[r2SCAN meta-GGA] TiVB₃ (#63): reflectance at a wavelength of 450 nm = 50 %, reflectance at a wavelength of 550 nm = 53 %, reflectance at a wavelength of 633 nm = 54 %, reflectance at a wavelength of 650 nm = 54 %